Calculated properties

* methylated amorphous SiO2 (a model of SiOCH), with 2.8 Si-CH3 and 1.4 OH per nm², carrying the product of O-H* + Mo(NtBu)2(NMe2)2 → O-Mo(NtBu)2(NMe2)* + HNMe2, H2 adsorbed, surface cell area 1.45 nm²: r²SCAN+rVV10 (remark: one patch of a glass that a learned potential made; the reference surface relaxed to a lower form; the slab may have a lower form) shortest distance from the molecule's H to the surface's Mo 3.29 angstrom, Q_Bader(adsorbate) -0.01 e
* Mo(110) with a (2×1) overlayer of 0.5 ML O in threefold hollow sites, H2 adsorbed, surface cell area 1.12 nm²: r²SCAN+rVV10 shortest distance from the molecule's H to the surface's Mo 1.92 angstrom, maximum H–H bond elongation in the adsorbed molecule relative to the free molecule 14 %, Q_Bader(adsorbate) -0.11 e